| Crystal | System | Theory | Remark | Result |
|---|---|---|---|---|
| unsaturated bond on a Si atom bonded to three O atoms, close to the interface of SiO2 on Si0.75Ge0.25(001) strained to match Si | 3.6 Å into the amorphous SiO2 from interface 2, Fermi level at the VBM of Si0.75Ge0.25, against H2 molecules | HSE06 | one site in one model; not checked against measurements | formation energy from the H-passivated site (charge +1) 2.14 eV; formation energy from the H-passivated site (charge 0) 1.97 eV; formation energy from the H-passivated site (charge -1) 3.56 eV |
| a Si dangling bond (backed by two Si and one O) near the interface of Al-doped HfO2/SiO2 on Si(001) | 0.6 Å into the Si from interface 1, the upper (001) face of Si against SiO2, Fermi level at the VBM of Si, against H2 molecules | HISS | one site in one model; not checked against measurements | formation energy from the H-passivated site (charge +1) 1.03 eV; formation energy from the H-passivated site (charge 0) 1.45 eV; formation energy from the H-passivated site (charge -1) 3.01 eV |
| trivalent silicon defect bonded to three oxygen atoms near the SiO2/Si(111) interface in model 2 | 1.2 Å into the amorphous SiO2 from interface 1, Fermi level at the VBM of Si, against H2 molecules | HSE06 | one site in one model; a nearby site is lower; a lower state of another sort isn't counted; not checked against measurements | formation energy from the H-passivated site (charge -1) 3.52 eV |